Formula & Space group & System & Theory & Remark & Result \\
\hline
MgNiSi & Pnma, #62 & - & HSE06 hybrid DFT & - & density of states within about 0.4 eV of the Fermi energy 0.274 states/eV per atom \\
HfMoAs & P31m, #157 & Va_{Mo}⁰ center, 27-atom cell & r2SCAN meta-GGA & - & density of states within about 0.4 eV of the Fermi energy 0.461 states/eV per atom \\
ordered Sn₀.₂₅Ge₀.₇₅ & C2, #5 & Va_{Ge}⁰ center (site 5 of 5), 36-atom cell & mBEEF & - & density of states within about 0.4 eV of the Fermi energy 0.191 states/eV per atom \\
V₃Ga₂N & P4₁32, #213 & C_{N} center, 25% C & DFT (PBEsol) & - & density of states within about 0.4 eV of the Fermi energy 0.607 states/eV per atom \\
La₉In₃O₂ & P-3m1, #164 & Sc_{In} center (site 2 of 2), 1 in 6 & r²SCAN+SOC & - & density of states within about 0.4 eV of the Fermi energy 0.956 states/eV per atom \\
ordered Hf₀.₅Ti₀.₅NiSi & Pmn2₁, #31 & Va_{Hf}⁰ center, 24-atom cell & SOGGA & - & density of states within about 0.4 eV of the Fermi energy 0.684 states/eV per atom \\
D019 Fe3Ga & P63/mmc & Au substituting for Ga, 1 in 6 & DFT-LDA & - & density of states within about 0.4 eV of the Fermi energy 1.075 states/eV per atom; spin polarisation in the vicinity of the Fermi level -13.41 %; total magnetic moment per cell 39.65 μB; largest single-site spin moment (m_max) 2.228 μB \\
Sn₅Ge₇ & P3, #143 & Mn_{Sn} center (next to 1 Ge and 3 Sn), 1 in 15 & optB88-vdW & - & density of states within about 0.4 eV of the Fermi energy 0.183 states/eV per atom; spin polarisation in the vicinity of the Fermi level 13.23 %; total magnetic moment per cell 3.74 μB; largest single-site spin moment (m_max) 3.537 μB \\
Sr₂Rh₄GeSb₃ & P-4m2, #115 & Rh_{Sb}⁰ center (4-fold site), 30-atom cell & r²SCAN+SOC & - & density of states within about 0.4 eV of the Fermi energy 0.627 states/eV per atom \\
Y₅CS₅ & P-1, #2 & - & DFT-LDA & - & density of states within about 0.4 eV of the Fermi energy 0.203 states/eV per atom \\
Hf₂Zr₅C₇ & R-3m, #166 & Va_{C}⁰ center (site 3 of 4), 42-atom cell & r2SCAN meta-GGA & - & density of states within about 0.4 eV of the Fermi energy 0.141 states/eV per atom \\
Sr₅InGe₂ & Fmmm, #69 & Va_{In}⁰ center, 32-atom cell & DFT (PBEsol) & - & density of states within about 0.4 eV of the Fermi energy 0.699 states/eV per atom \\
ordered Mo₀.₅W₁.₅Ru₅Cu & Imm2, #44 & - & DFT (PBEsol) & - & density of states within about 0.4 eV of the Fermi energy 0.767 states/eV per atom; G_Hill 153.9 GPa; Hill-averaged Young's modulus 397.6 GPa; ω_max(Γ) of the simulation cell 267.2 cm-1; enthalpy of mixing ΔH_mix from the Amm2 end members W₂Ru₅Cu and Mo₂Ru₅Cu 0.042 meV/atom; ν_H 0.291 \\
D03 trimanganese silicide & - & Rh_{Si} center, 25% Rh & r²SCAN+rVV10 & doubtful: the cells may be in different spin or electronic states, so their differences needn't come from the stated change & density of states within about 0.4 eV of the Fermi energy 0.516 states/eV per atom; spin polarisation in the vicinity of the Fermi level -21.36 %; total magnetic moment per cell 37.87 μB; largest single-site spin moment (m_max) 3.603 μB \\
Ca₂Ru₃CoGe₄ & P-4m2, #115 & - & DFT (PBEsol) & doubtful: it relaxed to a cell whose proportions differ from the given one's by over 8% & density of states within about 0.4 eV of the Fermi energy 0.591 states/eV per atom \\
V₆IrGe & Pm-3, #200 & Al_{Ge} center, 1 in 4 & r2SCAN meta-GGA & - & density of states within about 0.4 eV of the Fermi energy 0.929 states/eV per atom \\
CaMgScIn & F-43m, #216 & - & HISS & - & density of states within about 0.4 eV of the Fermi energy 0.452 states/eV per atom \\
TaWRu₆ & P4/mmm, #123 & - & HSE12 & - & density of states within about 0.4 eV of the Fermi energy 0.742 states/eV per atom \\
Sc₂SbTe & P4/mmm, #123 & Se_{Te} center, 1 in 8 & HSE06 hybrid DFT & - & density of states within about 0.4 eV of the Fermi energy 0.369 states/eV per atom \\
Au₈Ge & I4/mmm, #139 & Ge_{Au}⁰ center (next to 11 Au and 1 Ge), 27-atom cell & BEEF-vdW & - & density of states within about 0.4 eV of the Fermi energy 0.328 states/eV per atom \\
Sc3As2Se & C2/m & Ge substituting for As, 1 in 10 & r2SCAN meta-GGA & - & density of states within about 0.4 eV of the Fermi energy 0.279 states/eV per atom \\
Mg₄Y₅Ag & P4/mmm, #123 & Va_{Mg}⁰ center (8-fold site), 40-atom cell & DFT-LDA & - & density of states within about 0.4 eV of the Fermi energy 1.088 states/eV per atom \\
Sc₄RuRh₂Sn & R-3m, #166 & In_{Sn} center, 1 in 4 & r²SCAN+SOC & - & density of states within about 0.4 eV of the Fermi energy 0.467 states/eV per atom \\
Mg4Rh3Ni & R-3m & neutral Rh vacancy (8-fold site), 32-atom cell & HSE06 hybrid DFT & - & density of states within about 0.4 eV of the Fermi energy 0.355 states/eV per atom \\